At the scattering in proportion to the density of states in r2SCAN with spin-orbit coupling level, TlCuTe (Pnma, No. 62) (temperature: 300) shows an undoped Seebeck coefficient at 300 K (scattering rate proportional to the DOS) of -236 μV K⁻¹.